First-principles data

With N12, we obtain for ordered In0.6Ga0.4As (space group R3m, no. 160) (-1.5% equibiaxial strain in (0001)) a volume of 25 Å³/atom.